- CsC2O2 in C2/m, no. 12, +1.2% [010] uniaxial strain: DFT (PBEsol) (remark: without LO-TO splitting) top optical phonon 1773 cm⁻¹
- CoRuTa in P6_3/mmc, no. 194: r2SCAN+rVV10 energy of formation -0.24 eV per atom
- BiSnLi in R-3m, no. 166: SevenNet-0 (machine-learned potential) lowest optical phonon at the zone centre (negative if imaginary) 32.08 cm⁻¹
- Sc6Bi4SeS in C2/m: DFT-LDA density of states within about 0.4 eV of the Fermi level 0.430 states/eV per atom, energy of mixing from Sc3Bi2Se and Sc3Bi2S in the Immm structure 0.633 meV/atom